Task: estimate the r²SCAN+rVV10 result for BaHfSe3 (space group Pnma).
Answer: net spin moment 0.0 μB/atom

Q: What does r²SCANh give for scheelite-type yttrium tantalate?
A: The net spin moment is 0.0 μB/atom.

Task: estimate the r²SCAN+rVV10 result for NaTlTe$_{2}$ (space group I4/mcm).
Answer: net spin moment 0.0 μB/atom

Task: estimate the r2SCAN result for Ti$_{2}$NbO$_{3}$ (space group P$\bar{6}$2m).
Answer: net spin moment 0.0 μB/atom

Task: estimate the r²SCAN+rVV10 result for MgMnSe$_{2}$ (space group Pna2$_{1}$).
Answer: net spin moment 0.0 μB/atom

Task: estimate the r²SCAN+U result for Ba$_{3}$NiO$_{4}$ (space group R3c) (remark: the magnetic order is undecided).
Answer: net spin moment 0.2 μB/atom

Q: What does PBE give for Zr$_{3}$Si$_{7}$C$_{7}$N$_{3}$ (space group P3m1)?
A: The net spin moment is 0.0 μB/atom.

Q: What does r²SCAN+rVV10 give for Zn(NO$_{3}$)$_{2}$·2H$_{2}$O (space group P2$_{1}$/c)?
A: The net spin moment is 0.0 μB/atom.